DFT results

Sc₆RuCo (space group No. 139), (100) slab, 4.4 Å film; GGA-PBEsol; average DOS within approximately ±0.2 eV of the Fermi level: 1.298 states/eV per atom; max. atomic spin moment m_s: 0.000 μ_B
ZrTi2V3C6 (space group C2/m), Mo substituting for Ti, 1 in 4; r2SCAN+rVV10; average DOS within approximately ±0.4 eV of the Fermi level: 0.412 states/eV per atom
MgMnAu2 (space group Fm-3m), (110) surface, 4.5 Å film; r2SCAN+rVV10 (remark: doubtful: it includes the strain energy of another functional's geometry); surface energy per unit area: 1.22 J/m^2
CaMg₄Rh (space group No. 51), cadmium-on-magnesium substitution (6-fold site), 1 in 16; PET-OMat-S (machine-learned potential); ΔE_sub: -0.06 eV
LaFeRuGe₂ (space group No. 119); r²SCAN; unit cell dimension a: 4.217 Å; c: 10.15 Å
ZrIr₂Zn (space group No. 225), (110) slab, 8.9 Å film; HSE; E_vac − E_F: 4.35 eV
Ir₃Cu₂ (space group No. 166), (10-11) slab, 9.2 Å film; BEEF-vdW (remark: doubtful: it includes the strain energy of another functional's geometry); surface energy per unit area: 2.39 J/m^2
HfTiGe (space group No. 189); rVV10; calculated electronic band gap: 0.00 eV